Simulation summary

We ran r2SCAN on Al₂B₂P₃As (P3m1) (+3% shear, axes [0001] and [11-20]) (remark: without LO-TO splitting) and found that its maximum zone-center phonon frequency (no LO-TO splitting) is 730 cm-1.
We ran r2SCAN on V₂BC (Amm2) and found that its frequency of the lowest Γ-point optical mode (negative values denote imaginary frequencies) is 263.7 cm-1.